a (11-20)-oriented CrAgTe2 surface [#166] (5.9-Å-thick slab) was studied in MGGAC, where its E_vac − EF equals 5.3 eV.